Simulation summary

B2 MgAu, +3.6% [001] uniaxial strain / SCAN (remark: doubtful) / strain energy: 3.133 meV atom⁻¹